Computed values

We ran TASK on GeSi3 [Pmma, orthorhombic] (+1% strain applied along the [100] axis) and found that its calculated band gap is 0.85 eV.
We ran DD-r2SCANH+SOC on Cs4RbCuO2Te [P4/mmm, tetragonal] and found that its calculated band gap is 3.12 eV.
We ran r2SCAN+D3(BJ) on TiNBr (titanium nitride bromide) [R-3m, rhombohedral] (-3% strain applied along the [11-20] axis) and found that its calculated band gap is 0.74 eV.
We ran WC on Ca2RuIrGaSi [Pmm2, orthorhombic] (+4.5% [010]/[100] shear strain) and found that its calculated band gap is 0.00 eV.
When PdAl4Si [R-3m] is calculated with revTPSS, the calculated band gap is 0.00 eV.
When ScTa3Zr2 [P-62m, hexagonal] (using the ScHf3Zr2 cell parameters) is calculated with sX-LDA, the calculated band gap is 0.00 eV.
When PtAl4Si [P4/mmm] is calculated with HSE06, the calculated band gap is 0.00 eV.
When NaLaHf2O6 [R3] is calculated with HSE06, the calculated band gap is 5.83 eV.